{"formula": "amorphous indium gallium zinc oxide with an atomic ratio of In:Ga:Zn = 1:3:2", "case": "O atom (bonded to 2 Ga and 1 Zn; 3.89 Å from the defect) at interstitial H (charge -1; as H on metal; nearest metals Ga at 1.6 Å, Zn at 2.3 Å, Zn at 2.4 Å, Ga at 2.7 Å and Zn at 3.1 Å)", "xc": "DFT-r2SCAN", "remark": "not checked against measurements; a learned potential made the glass; usually not the lowest form at this charge; without the cell's charged background, about 0.2 eV higher per unit of positive charge; with the core hole its sign may differ", "initial-state ΔBE(O 1s) vs. the O mean in the defect-free film [eV]": -0.40, "initial-state contribution to the O 1s binding energy shift, referenced to the same atom with no defect present [eV]": -0.15}
{"formula": "amorphous indium gallium zinc oxide with an atomic ratio of In:Ga:Zn = 4:1:1", "case": "O atom (bonded to 1 In and 3 Zn; 3.14 Å from the defect) at interstitial H (charge +1; as a hydroxyl; nearest metals Zn at 2.5 Å, In at 2.6 Å, In at 2.6 Å, In at 3.3 Å and Zn at 3.4 Å)", "xc": "DFT-r2SCAN", "remark": "not checked against measurements; a learned potential made the glass; without the cell's charged background, about 0.2 eV higher per unit of positive charge; with the core hole its sign may differ", "initial-state ΔBE(O 1s) vs. the O mean in the defect-free film [eV]": -0.04, "initial-state contribution to the O 1s binding energy shift, referenced to the same atom with no defect present [eV]": 0.06}